Simulation summary

Task: estimate the DFT-LDA result for monoclinic wolframite-type CuO$_{4}$W (space group P2/c) (remark: not the ground state).
Answer: net magnetization 0.13 μB/atom